- F⁻ + RuO₂F⁺ ion-pair channel of gas-phase RuO₂F₂ under electron impact: B2GP-PLYP-D3(BJ)//ωB97X-D3(BJ) (remark: not checked against measurements; the double hybrid and the other functionals disagree; a ground state's spin is unsure; spin-contaminated) thermochemical threshold energy at 0 K 11.82 eV
- monoclinic ZrO₂(1̄11), hydroxylated (4.5 bridging OH per nm²), (cyclopentadienyl)tris(dimethylamido)hafnium adsorbed, 1.33 nm² cell: ωB97M-V//r2SCAN+rVV10 (remark: not checked against measurements; a lower, reacted state exists; includes a rearrangement of the surface) molecular adsorption energy (negative if bound) -1.57 eV